DFT results

1. the product complex of the gas-phase reaction Hf(N(CH3)2)4 + cyclo[NHSiH2NHSiH2] → Hf(cyclo[NSiH2NHSiH2])(N(CH3)2)3 + HN(CH3)2, singlet; second reactant: a molecular model of a silazane ring of two Si; surface modeled: silicon nitride: PBE0-D3(BJ)//ωB97X-D3(BJ) (remark: not checked against measurements; a structure keeps a stray imaginary mode) enthalpy minus the summed enthalpies of the isolated reactants, all at 298 K -98.4 kJ mol⁻¹
2. amorphous In-Ga-Zn-O (In:Ga:Zn = 1:1:2), Zn atom (bonded to 4 O; 3.91 Å from the defect) at interstitial H (charge -1; as H on metal; nearest metals Zn at 1.5 Å, In at 2.0 Å, In at 3.3 Å, Zn at 3.6 Å and In at 3.7 Å): LAK on r2SCAN geometries (remark: such values missed their lab check; a learned potential made the glass; usually not the lowest form at this charge; includes a lasting rearrangement of the glass; the sign means little, as η is near 1) ⁶⁷Zn C_Q 13.8 MHz